InGaZnO4 quenched into the amorphous state at 270 K ps⁻¹, hydroxyl's O at interstitial H (charge -1; with two electrons trapped on metals); r2SCAN ΔSCF (remark: a learned potential made the glass; without the cell's charged background, about 0.2 eV higher per unit of positive charge; some sites may ionize in a larger cell; some sites aren't minima in HSE06; most sites include a lasting rearrangement of the glass; most sites are probably less stable than at charge +1); core-level O 1s binding-energy shift (relative to its element's mean in the defect-free film, mean over the 5 sites where it's bonded to 1 In and 2 Zn) 1.25 eV
amorphous In-Ga-Zn oxide (In:Ga:Zn = 1:3:6), O atom (of those within 4 Å) whose 1s level changes most at an O vacancy (charge 0); LAK ΔSCF on r2SCAN geometries (remark: not checked against measurements; a learned potential made the glass; some sites may ionize in a larger cell; some sites include a lasting rearrangement of the glass); core-level O 1s binding-energy shift (relative to its element's mean in the defect-free film, mean over 33 sites) -0.04 eV; core-level O 1s binding-energy shift (relative to its element's mean in the defect-free film, lowest of 33 sites) -0.74 eV; core-level O 1s binding-energy shift (relative to its element's mean in the defect-free film, highest of 33 sites) 1.29 eV; scatter (1σ) of the core-level O 1s binding-energy shift (over 33 sites) 0.41 eV; core-level O 1s binding-energy shift (relative to its element's mean in the defect-free film, mean over the 3 sites where it's bonded to 1 Ga and 2 Zn) -0.01 eV
all-amorphous HfO2-on-In3GaZn2O8 stack, O atom (bonded to 2 In at 2.15 to 2.17 Å and 2 Hf at 2.22 to 2.33 Å; 4.5 Å from the defect's centre; 0.8 Å into the amorphous In3GaZn2O8 from the interface) at an O vacancy (charge +2; 0.1 Å into the amorphous HfO2 from the interface) in a stack; PBEsol ΔSCF on HSE06 geometries (remark: atoms' shifts narrowly missed their lab check; one small model of the interface; includes a wider rearrangement of the stack; atoms move off their sites); core-level O 1s binding-energy shift (relative to the mean line inside the amorphous In3GaZn2O8 without the defect) 0.20 eV; initial-state part of the O 1s shift (relative to the mean line inside the amorphous In3GaZn2O8 without the defect) 0.30 eV; final-state (screening) part of the O 1s shift (relative to the mean line inside the amorphous In3GaZn2O8 without the defect) -0.10 eV
amorphous ZrO2 on amorphous Al2O3, O atom (bonded to 3 Zr at 2.00 to 2.10 Å; 2.5 Å from the defect's centre; 1.5 Å into the amorphous ZrO2 from the interface) at an O vacancy (charge 0; 1.9 Å into the amorphous ZrO2 from the interface) in a stack; r2SCAN ΔSCF on HSE06 geometries (remark: atoms' shifts narrowly missed their lab check; one small model of the interface); core-level O 1s binding-energy shift (relative to the same atom without the defect) -0.07 eV
monoclinic ZrO2 [P21/c], Si(Zr)-Cl(O) pair, charge +1, on the O site with 3 Zr at 2.05 to 2.16 Å, atom: O with 1 Si at 1.71 Å and 3 Zr at 2.14 to 2.32 Å, 1.7 Å from the defect; PBEsol ΔSCF on r2SCAN geometries (remark: such values missed their lab check); core-level O 1s binding-energy shift (relative to the same site in the perfect crystal) 1.01 eV; core-level O 1s binding-energy shift (relative to the mean over O's sites in the perfect crystal) 1.23 eV
amorphous GaZnO_x (Ga/Zn = 5/1), O atom (neighbours Ga at 1.94 Å (which has 4 O), Ga at 1.97 Å (5 O), Ga at 2.07 Å (5 O); 2.23 Å from the defect) at an O vacancy holding one H (charge +1; as H on metal; the missing O was bonded to 3 Ga; nearest metals Ga at 1.8 Å, Ga at 1.8 Å, Ga at 2.0 Å, Zn at 2.9 Å and Ga at 3.0 Å); LAK ΔSCF on r2SCAN geometries (remark: not checked against measurements; a learned potential made the glass; without the cell's charged background, about 0.2 eV higher per unit of positive charge); core-level O 1s binding-energy shift (relative to its element's mean in the defect-free film) -0.11 eV
amorphous InZnO_x (In/Zn = 2/1), O atom (neighbours Zn at 1.96 Å (which has 5 O), In at 2.07 Å (5 O), In at 2.25 Å (6 O), In at 2.30 Å (6 O)), sample 5, generated by quenching, no defect introduced; LAK ΔSCF on r2SCAN geometries (remark: not checked against measurements; a learned potential made the glass); core-level O 1s binding-energy shift (relative to its element's mean in the defect-free film) -0.10 eV
all-amorphous HfO2-on-InGa3Zn2O8 stack, O atom (bonded to 3 Hf at 2.05 to 2.11 Å; 4.0 Å from the defect's centre; 3.9 Å into the amorphous HfO2 from the interface) at an O vacancy (charge +2; 5.8 Å into the amorphous HfO2 from the interface) in a stack; PBEsol ΔSCF on HSE06 geometries (remark: atoms' shifts narrowly missed their lab check; one small model of the interface); core-level O 1s binding-energy shift (relative to the mean line inside the amorphous HfO2 without the defect) 0.11 eV; initial-state part of the O 1s shift (relative to the mean line inside the amorphous HfO2 without the defect) 0.07 eV; final-state (screening) part of the O 1s shift (relative to the mean line inside the amorphous HfO2 without the defect) 0.04 eV